Computed values

| compound | symmetry | theory | result |
|---|---|---|---|
| Hf2Ti6N8Te | Cmmm | DFT-r2SCAN | density 6.50 g/cm³; energy above competing phases 90 meV/atom; cohesive energy 6.56 eV/atom; states at Fermi level 0.30 per eV per atom |
| ZnBeGaPN4 | Pc | DFT-HSE06 | calculated band gap 5.19 eV |